Simulation summary

- B$_2$CV$_6$ [R$\bar{3}$]: PET-MAD-S 1.6 (machine-learned potential) B$_0$ 190 GPa
- Hg$_2$Zn$_3$S$_3$Te$_2$ [Cm]: PET-OMat-S (machine-learned potential) B$_0$ 49 GPa
- AgInSe$_2$O$_8$ [C2/m]: r²SCAN B$_0$ 41 GPa
- V$_3$Rh$_2$Pt [P4/mmm]: PET-MAD-S 1.6 (machine-learned potential) B$_0$ 221 GPa
- ScAg2Zn [P4mm]: GGA-PBEsol B$_0$ 99 GPa
- K$_3$InBr$_4$ [I4/mmm]: GGA-PBEsol B$_0$ 17 GPa
- ordered ZnSe$_{0.5}$Te$_{0.5}$ [I$\bar{4}$2d]: SG4 B$_0$ 57 GPa
- SiGeBi$_2$Te$_6$ [P31m]: LDA B$_0$ 28 GPa